Computed values

Nb48InSi15 (P1), (100) surface by DFT-r2SCAN => surface energy γ 2.4 J/m²
triclinic Ca3Al3N5 (P-1, No. 2), (10-1) facet by DFT-r2SCAN => E_vac − E_VBM 3.3 eV
weberite-type Ag2Te2O7 by DFT-r2SCAN => magnetic moment 0.0 μ_B/atom
triclinic BiZn2VO6 (P-1, No. 2) by DFT-r2SCAN => density ρ 6.22 g cm⁻³, decomposition energy ΔEd (compound minus competing phases) 3 meV atom⁻¹, atomisation energy per atom 4.62 eV atom⁻¹
La2MoN3 (Immm) by DFT-r2SCAN => magnetic moment 0.0 μ_B/atom
rhombohedral MnTi3V8O28 (R-3, No. 148) by DFT-r2SCAN => shear elastic modulus 38 GPa, Young's modulus (Y) 96 GPa
cubic W3Re (Fm-3m, No. 225), (111) facet by DFT-r2SCAN => surface energy γ 3.7 J/m²
monoclinic CsKGeS3 (C2/m, No. 12), neutral S monovacancy, μ_S at the S-rich limit by r²SCAN+rVV10 => ΔEf 1.6 eV